At the PW6B95-D3(BJ)//ωB97X-D3(BJ) level, the product complex of the gas-phase reaction H2O + Si(OH)3(Si(OH)3) → SiH(OH)3 + Si(OH)4 (singlet; second reactant: a molecular model of an oxygen vacancy, which is an Si-Si bond; surface modeled: silica) (remark: not checked against measurements) shows an enthalpy at 298 K relative to the separated reactants of -173.8 kJ/mol.
According to RPBE on rescaled rev-vdW-DF2 geometries, I in place of one Si atom in the top plane of the Si-terminated ZrSi2(021) surface (axes c < a < b, I relaxes off the site) (remark: the same calculation in rev-vdW-DF2 missed its lab check on pure metals) has a substitution energy (I taken from gaseous HI minus ½ H2, Si returned to solid Si) of -1.54 eV and a segregation energy (from the like site 5.6 Å deep, negative if this site is favored) of -5.08 eV.